{"compound": "MgAgCl3", "space_group": "R-3", "method": "DFT-LDA", "static dielectric constant": 8.3}
{"compound": "L12 CrPd3", "space_group": "Pm-3m", "system": "-0.5% uniaxial strain along [001]", "method": "r²SCAN+rVV10", "net magnetic moment [μB per atom]": 0.00}
{"compound": "ordered In0.25Ga0.75Sb", "space_group": "Pmm2", "method": "PET-OMat-S (machine-learned potential)", "formation energy [eV per atom]": -0.12}
{"compound": "ordered InP0.75Sb0.25", "space_group": "Amm2", "system": "+1.5% biaxial strain in the (100) plane", "method": "GFN1-xTB (tight binding)", "remark": "without LO-TO splitting", "highest zone-center phonon frequency [cm⁻¹]": 314}
{"compound": "Ca2AuMg", "space_group": "P4/mmm", "method": "r2SCAN meta-GGA", "density [g/cm³]": 4.767, "mean distance to the nearest neighbour [Å]": 3.244, "lattice constant a [Å]": 5.213, "lattice constant c [Å]": 3.863, "mean distance from the Mg site to its 8 nearest neighbours [Å]": 3.244}
{"compound": "ScIn3AlN5", "space_group": "R3m", "system": "+3% uniaxial strain along [1-100]", "method": "r2SCAN meta-GGA", "remark": "without LO-TO splitting", "highest zone-center phonon frequency [cm⁻¹]": 740}
{"compound": "MgLa2SiO6", "space_group": "I4/m", "method": "DFT (PBEsol)", "formation energy [eV per atom]": -3.31}
{"compound": "Ag2Zn2TeO6", "space_group": "C2/m", "system": "at 16 GPa", "method": "TPSSh", "computed smallest direct gap [eV]": 1.274}